hybrid DFT (HSE06) gives the cesium lanthanum hafnium selenide Cs2La2HfSe6 [C2/m] a computed smallest valence-to-conduction band separation at the same k-point of 2.83 eV, a computed band gap including spin-orbit coupling of 2.50 eV and a computed SOC-corrected minimum direct gap of 2.81 eV.
r2SCAN+rVV10 predicts that the strontium tin phosphide Sr7SnP6 [Ibam] has a Sn 5s PDOS per atom integrated over occupied states of 1.2, a DOS-weighted average of E − E_VBM over occupied Sn 5s states of -8.14 eV, a Sn 5p PDOS per atom integrated over occupied states of 2.4, a P 3p PDOS per atom integrated over occupied states of 4.7 and a DOS-weighted average of E − E_VBM over occupied P 3p states of -1.08 eV.
DFT (r2SCAN) gives the titanium iridium zinc germanide TiIr4Zn2Ge [P4/mmm] an electronic density of states at the Fermi level N(EF) of 0.26 per eV per atom.
DFT (r2SCAN) gives Sc2AgGa3 [Pmm2] a bulk resistivity times mean free path along the axis where the product is largest of 22.7 ×10⁻¹⁶ Ω m² and a current spin polarization of -5 %.